[r²SCAN] undercoordinated C site (one dangling bond, three bonds to Si) occupied by Al instead of C near the interface of SiO2 on {0001}-oriented 4H-SiC, interface 2 (SiO2 on the carbon face, (000-1), of 4H-SiC), 0.9 Å into the 4H-SiC (remark: one site in one model; its depth differs with its charge; the same calculation in HSE06 missed its lab check): ε(0/-1) − E_VBM, 4H-SiC = 2.20 eV
[TASK] extra oxygen atom in an interstitial position near the Al2O3/SiC(0001) boundary (4H polytype), 5.0 Å into the 4H-SiC from interface 2 (4H-SiC C face (000-1) against Al2O3), q=+2 bonding 1 C + 2 Si, q=-2 bonding 3 Si (remark: one site in one model; one charge is only metastable; the same calculation in HSE06 missed its lab check): ε(+2/+1) − E_VBM, 4H-SiC = -0.49 eV, ε(+1/0) − E_VBM, 4H-SiC = -0.22 eV